DFT results

## I atom loss from gaseous SiBrI3 to form SiBrI2
B2GP-PLYP-D3(BJ)//ωB97X-D3(BJ) results
remark: not checked against measurements
bond dissociation energy D_0: 2.84 eV

## bond scission in Mo(NH)(OH)Cl2* to give Mo(OH)Cl2* and NH* on a β-Mo2N(001) slab terminated by Mo and N atoms
harmonic transition-state theory on optB88-vdW//rev-vdW-DF2 results
remark: the same calculation in rev-vdW-DF2 missed its lab check on barriers; the program warned about an electronic state
200 °C forward rate constant, log10(k/s⁻¹): -1.2
300 °C forward rate constant, log10(k/s⁻¹): 1.2
400 °C forward rate constant, log10(k/s⁻¹): 3.0

## adsorbate cyclo[CH(SiH)CHCHCHCH] on a CoSi2(110) slab with Co and Si both in the terminating layer
rev-vdW-DF2 results
nearest surface Co distance from adsorbate Si: 2.25 Å
shortest bond from adsorbate Si to surface Si: 2.34 Å
nearest surface Si distance from adsorbate C: 1.98 Å
nearest surface Co distance from adsorbate C: 2.10 Å
Si–H bond length in the adsorbate: 1.50 Å
Si–C bond length in the adsorbate: 1.90 Å

## wurtzite AlN with Ca on 12.5% of the cation sites and Sn on 12.5% of the cation sites, stress-free, one quasi-random Al36Ca6Sn6N48 cell, single domain
DFT-PBEsol results
remark: the same calculation in r2SCAN+rVV10 missed its lab check
piezoelectric coefficient d33: 8.8 pm/V
piezoelectric coefficient d31: -3.8 pm/V
piezoelectric coefficient d15: -4.5 pm/V
clamped-film piezoelectric coefficient d33,f along c: 5.90 pm/V

## saddle point for the gas-phase SiHCl3 + HCl → SiCl4 + H2 protonolysis reaction, on the singlet potential energy surface
ωB97X-D3(BJ) results
length of the breaking Si–H bond: 1.66 Å
Mayer bond order for the Si-H bond being cleaved: 0.47
length of the breaking H–Cl bond: 1.64 Å
Mayer bond order for the H-Cl bond being cleaved: 0.32
r_Si–Cl (forming bond): 2.42 Å
Mayer bond order of the forming Si-Cl bond: 0.68

## Ni5Al3 (#65), Ni vacancy defect, Ni 2a site, a < b
PBEsol + dilute-defect thermodynamics results
remark: not checked against measurements
effective defect formation energy in the stoichiometric compound at low temperature: 1.46 eV

## CO2 adsorbed on AlN(0001), with NH2 on three in four of the top Al atoms and NH3 on the rest, coverage 1.00 per nm², reacted: CH2NO2 (with NH2 from the surface, on Al)
HSE06-D3//r2SCAN+rVV10 results
remark: not checked against measurements; the slab has an unscreened polarization field; other products may be lower
reactive chemisorption energy, gas-phase reference (negative = exothermic): -1.01 eV

## clean ruthenium (0001) surface, reaction MoO2Cl2 → MoO2Cl2* (between the inhibitors) at a full inhibitor layer of butanethiol (bound by BuSH → C4H9S* + ½ H2; 5.7 per nm²), less one molecule per cell,, supercell area 1.57 nm², p_gas = 10 Pa
transition-state theory on optB88-vdW//r2SCAN+rVV10 results
remark: not checked against measurements; from a constrained structure, not a true saddle; the top may be a constrained point on the way into the layer; with estimated vibrations
log10(k_−1/s⁻¹) for the reverse step at 400 °C: -2.9
log10 of the reactive sticking probability at 400 °C: -1.6

## amorphous InGaZnO4 quenched at 270 K/ps, O atom (bonded to 2 In and 1 Zn; 3.16 Å from the defect) at interstitial H (charge -1; as H on metal; nearest metals Zn at 1.7 Å, In at 1.9 Å, Ga at 2.9 Å, In at 3.1 Å and Ga at 3.5 Å)
DFT (r2SCAN) results
remark: not checked against measurements; a learned potential made the glass; usually not the lowest form at this charge; includes a lasting rearrangement of the glass; without the cell's charged background, about 0.2 eV higher per unit of positive charge; with the core hole its sign may differ
O 1s binding energy shift without final-state effects, relative to the O average in the defect-free film: -0.74 eV
defect-induced initial-state shift in the O 1s binding energy of the same atom: 0.04 eV

## slab model of the orthorhombic Pca21 ZrO2 (001) surface (free-standing, 8 cation layers), polar axis [001], adsorbed species: OH⁻ (positive face) and H⁺ (negative face), 1 each per 27 Å²
r2SCAN on r2SCAN+rVV10 geometries results
remark: not checked against measurements; sensitive to the arrangement of H
electron potential energy in vacuum outside the positive polar surface minus that outside the negative one: 0.12 eV

## the reaction SiIN(CH3)2* → SiN(CH3)2* + I* on Si-terminated NbSi2(10-12)
harmonic transition-state theory on optB88-vdW//rev-vdW-DF2 results
remark: the same calculation in rev-vdW-DF2 missed its lab check on barriers
200 °C forward rate constant, log10(k/s⁻¹): 8.3
300 °C forward rate constant, log10(k/s⁻¹): 9.2
400 °C forward rate constant, log10(k/s⁻¹): 9.8
log10 of the backward rate constant in site⁻¹ s⁻¹ at 300 °C and unit coverages: 3.7

## the reaction AlCl2F* → AlCl2* + F* on Al/Co-terminated CoAl(110)
harmonic transition-state theory on RPBE//rev-vdW-DF2 results
remark: no saddle was found on the path
200 °C forward rate constant, log10(k/s⁻¹): 7.3
300 °C forward rate constant, log10(k/s⁻¹): 8.5
400 °C forward rate constant, log10(k/s⁻¹): 9.4
log10 of the backward rate constant in site⁻¹ s⁻¹ at 300 °C and unit coverages: 13.0
log10 γ at 300 °C, γ = reaction probability per gas-surface collision: -0.1

## gas-phase reaction SnCl3(OMe) → SnHCl3 + HCHO
transition-state theory on PBE0-D3(BJ) results
remark: not checked against measurements
log10 k∞ (s⁻¹) at 200 °C: -11.7
log10 k∞ (s⁻¹) at 300 °C: -7.4
log10 k∞ (s⁻¹) at 400 °C: -4.3

## amorphous Si3N4, surface groups: 4.3 NH2/nm² + 4.3 NH/nm², reaction N-H* + Hf(NO3)4 → N-Hf(NO3)3* + HNO3 at a full inhibitor layer of acetylacetone (enol) (bound by Hacac + NH2* → C5H7O2* + NH3; 3.4 per nm²), surface cell area 1.16 nm²
rev-vdW-DF2//r2SCAN+rVV10 results
remark: not checked against measurements; from a constrained structure, not a true saddle; its edge-sharing tetrahedra may be unusually reactive; one patch of a glass that a learned potential made; the slab has a lower form
ΔE‡ relative to the separated reactants: 3.94 eV
activation energy Ea referenced to the adsorbed state: 5.39 eV
inhibitor-induced shift in transition-state energy (inhibited minus uninhibited surface, each at its best site): 4.51 eV

## adsorbate-free Cu(111), reacted H2 (split into 2 × H (on Cu)), adsorption density 1.14 nm⁻²
r2SCAN on r2SCAN+rVV10 geometries results
remark: other products may be lower
work function with the adsorbate present: 4.82 eV

## clean tungsten (110) surface, reaction MoCp2H2 → MoH(C5H5)2* + H* (MoCp2H2 = bis(cyclopentadienyl)dihydridomolybdenum) at a full inhibitor layer of acetylacetone (enol) (bound by Hacac → C5H7O2* + ½ H2; 2.7 per nm²), less one molecule per cell,, surface cell area 1.48 nm²
rev-vdW-DF2//r2SCAN+rVV10 results
remark: not checked against measurements; an unconfirmed saddle
ΔE‡ relative to the separated reactants: -2.35 eV
inhibitor-induced shift in transition-state energy (inhibited minus uninhibited surface, each at its best site): 2.12 eV

## gas-phase dissociative electron attachment e⁻ + BCl2(OiPr) → BCl2⁻ + OiPr
CCSD(T)//ωB97X-D3(BJ) results
remark: not checked against measurements
Eth (thermochemical, 0 K): 4.53 eV

## Al(CH2CHCH2)I(a) → AlI(a) + CH2CHCH2(a), NiAl(110), Al/Ni termination
harmonic transition-state theory on RPBE//rev-vdW-DF2 results
remark: the saddle has no imaginary mode on a rigid slab
200 °C forward rate constant, log10(k/s⁻¹): 5.6
300 °C forward rate constant, log10(k/s⁻¹): 6.6
400 °C forward rate constant, log10(k/s⁻¹): 7.4
log10 of the backward rate constant in site⁻¹ s⁻¹ at 300 °C and unit coverages: 9.5

## AlHI(a) → AlI(a) + H(a) on the Al-terminated (110) face of Al3Ta
optB88-vdW//rev-vdW-DF2 results
remark: the same calculation in rev-vdW-DF2 missed its lab check; the top lies below the separated reactants or products
reaction barrier measured from the adsorbed reactant: 0.51 eV

## reaction Mo(EtCp)2* → Mo(EtCp)* + (EtCp)* on Mo(110)
RPBE//rev-vdW-DF2 results
reaction barrier measured from the adsorbed reactant: 0.25 eV

## wurtzite ZnO, stress-free, uniform polarization reversal through the layered hexagonal structure
r2SCAN+rVV10 results
remark: not checked against measurements
ΔEsw (switching barrier): 107.6 meV per formula unit

## NiAs-type PtBi
r2SCAN + Boltzmann transport results
remark: this method missed its lab check
phonon-limited electrical resistivity along a at 373 K: 13.0 μΩ·cm
electrical resistivity due to phonon scattering at 373 K, current along c: 19.1 μΩ·cm
phonon-limited electrical resistivity at 373 K, averaged over directions: 14.5 μΩ·cm

## the Lu-rich antiphase boundary on (1 0 0) with displacement vector 1/2[1 -1 0] in L12 Al3Lu
RPBE results
remark: not checked against measurements
γ_APB, Δμ_Al = 0 relative to elemental Al: 0.858 J m⁻²

## substitutional Al on the Ti site in the TiN(111)/orthorhombic Hf0.5Zr0.5O2/TiN(111) stack with 5.6 extra O atoms per nm², interface 1, electrode-side interfacial plane, coordination 3 N + 3 O, 6.3×10^13 cm^-2
DFT (r2SCAN) results
remark: one site in one model
distance from the Al atom to its nearest bonded neighbour, O: 1.93 Å
net atomic charge of Al from Bader analysis: 2.56 e

## gaseous GaBr3(CO)⁻, doublet, anion of: tribromo(carbonyl)gallium
ωB97X-D3(BJ) results
Hirshfeld spin population of the CO ligand: 0.74

## (101) face of alpha-cristobalite SiO2 carrying 4.9 hydroxyls per square nanometre as single silanols, F atom (in CF2O; bonded to C; one of 2 alike) of reacted COF2 (turned into CHF2O2 (with OH from the slab, on Si)), adsorption density 0.61 nm⁻²
r2SCAN+rVV10 results
remark: other products may be lower
bonded F–C distance: 1.36 Å
perpendicular height above the outermost heavy atom of the adsorbate-free substrate: 1.1 Å

## tetragonal PbZr0.5Ti0.5O3(001) film (space group P4mm) between two short-circuited VO2-terminated SrVO3(001) electrodes, 17 cation planes thick, ending in PbO, ordered alloy, cubic perovskite SrVO3 strained to fit the film, abrupt single-domain model, planes counted from the interface that the polarization points away from
r2SCAN+rVV10 results
remark: not checked against measurements
DOS at the Fermi level in cation layer 1: 0.013 per eV per cation
DOS at the Fermi level in cation layer 2: 0.0059 per eV per cation
DOS at the Fermi level in cation layer 3: 0.00038 per eV per cation
DOS at the Fermi level in cation layer 4: 0.00011 per eV per cation
DOS at the Fermi level in cation layer 5: 9.7e-06 per eV per cation
DOS at the Fermi level in cation layer 6: 2.2e-06 per eV per cation

## hydrogenated a-Si containing 10 atomic percent hydrogen (represented by H12Si108), reaction Si-Si + NH3 → Si-NH2 + H-Si of one molecule with one Si-Si bond, at one 2.45 Å bond picked for a low product, with the attacked Si bonded to 1 H and 3 Si, and the leaving Si to 4 Si at angles of 109°, 119° and 122° to the bond, at the transition state
r2SCAN+rVV10 results
remark: a learned potential made the glass; the highest of 2 saddles
wavenumber of the imaginary mode with the remaining glass immobilised: 1091 cm^-1
d(Si_attacked–Si_leaving): 3.39 Å
distance of the molecule's nitrogen atom from the attacked silicon atom: 1.78 Å
d(N_molecule–H_transferred): 1.30 Å
d(Si_leaving–H_transferred): 1.83 Å

## Rh (#225), Zr replacing Rh at the coherent twin interface with (111) twin plane
RPBE on r2SCAN geometries results
remark: not checked against measurements
ΔE_seg (site adjacent to the fault plane, nearest position, negative = segregation favored): -0.045 eV
ΔE_seg (most favorable site near the fault, negative = segregation favored): -0.120 eV

## amorphous mixed oxide of indium, gallium and zinc in the atomic proportions 5:1:3, Ga atom (bonded to 5 O; 2.99 Å from the defect) at interstitial H (charge +1; as a hydroxyl; nearest metals Zn at 2.6 Å, In at 2.8 Å, Zn at 2.8 Å, In at 2.9 Å and Ga at 3.0 Å)
LAK on r2SCAN geometries results
remark: such values missed their lab check; a learned potential made the glass; includes a lasting rearrangement of the glass
quadrupole interaction constant C_Q of the ⁷¹Ga nucleus: 16.2 MHz

## gas-phase reaction MoH2Cp2 + cyclo[OSiH2OSiH2] → MoH(OSiH2OSiH3)Cp2, second reactant: a molecular model of a siloxane ring of two Si; surface modeled: silica
ωB97M-V//ωB97X-D3(BJ) results
remark: not checked against measurements
Δ‡H at 298 K (singlet PES, referenced to separated reactants): 149.1 kJ/mol

## tetrakis(dimethylamido)hafnium(IV) on the bare (111) face of palladium, adsorbed without dissociation, 0.95/nm²
r2SCAN+rVV10 results
total Bader charge summed over the adsorbate atoms, net of nuclear charge: 0.48 e
ΔΦ: -1.54 eV